First-principles data

CdGeAsP [I2$_1$2$_1$2$_1$], holes | HSE06 + SOC | maximum power factor divided by relaxation time at room temperature 8.4 ×10¹⁰ W/(m K² s) | maximum power factor divided by relaxation time at 600 K 30 ×10¹⁰ W/(m K² s) | maximum power factor divided by relaxation time at 900 K 54 ×10¹⁰ W/(m K² s)
Ba$_6$BiP$_3$ [P2$_1$/m], holes | r2SCAN + SOC (remark: The undoped crystal's own electrons and holes change the coefficient by 10 μV/K or more up to 10¹⁸ per cm³ at 600 K and up to 10¹⁹ at 900 K, and the second set's often at heavier doping and lower temperature too. Those values hang on the gap, and on giving electrons and holes the same relaxation time. r2SCAN usually makes a gap too narrow. HSE06 gives these bands a gap of 0.78 eV) | maximum power factor divided by relaxation time at room temperature 6.0 ×10¹⁰ W/(m K² s) | maximum power factor divided by relaxation time at 600 K 11 ×10¹⁰ W/(m K² s) | maximum power factor divided by relaxation time at 900 K 14 ×10¹⁰ W/(m K² s)
TmCuPb [P6$_3$mc], electrons as charge carriers | r2SCAN + SOC (remark: The undoped crystal's own electrons and holes change the coefficient by 10 μV/K or more up to 10²¹ per cm³ at 300 K, up to 10²¹ at 600 K and up to 10²¹ at 900 K, and the second set's often at heavier doping and lower temperature too. Those values hang on the overlap, and on giving electrons and holes the same relaxation time. r2SCAN can close a real gap. In the DFT code and without spin-orbit coupling, HSE06 gives these bands no gap) | maximum power factor divided by relaxation time at room temperature 1.9 ×10¹⁰ W/(m K² s) | maximum power factor divided by relaxation time at 600 K 7.7 ×10¹⁰ W/(m K² s) | maximum power factor divided by relaxation time at 900 K 16 ×10¹⁰ W/(m K² s)
CsTcO$_4$ [Pnma], holes | HSE06 + SOC (remark: The holes are so heavy that they may hop rather than move in bands, which the calculation assumes) | maximum power factor divided by relaxation time at room temperature 7.0 ×10¹⁰ W/(m K² s) | maximum power factor divided by relaxation time at 600 K 6.9 ×10¹⁰ W/(m K² s) | maximum power factor divided by relaxation time at 900 K 6.5 ×10¹⁰ W/(m K² s)